Computed values

compound  space group  case  functional  density of states N(E) averaged over approximately EF ± 0.4 eV [states/eV per atom]
Li2Ga2SiGe  P-4m2  neutral Ga-on-Si antisite, 24-atom cell  optB88-vdW  0.105
AuIn2  P4/nmm  neutral O interstitial, 24-atom cell  r²SCAN+rVV10  0.348